rev-vdW-DF2 run on monoclinic AgCuIn (Cm, no. 8) (remark: doubtful: it includes the strain energy of another functional's geometry) finished: enthalpy of formation = 0.04 eV per atom
SevenNet-l3i5+D3(BJ) (machine-learned potential) run on rhombohedral GaAl6N7 (R3m, no. 160), +0.5% isotropic strain within the (0001) plane finished: cell volume per atom = 10.7 Å^3/atom
LDA run on CuAu-type NiPt finished: net magnetization = 0.46 μ_B/atom; vs expt.: NiPt (disordered, Fm-3m): saturation moment per atom = 0.25 μB (disordered, vibrating sample magnetometer)
AM05 run on tetragonal Rb2InScSe4 (I-42m, no. 121) finished: cell volume per atom = 30.7 Å^3/atom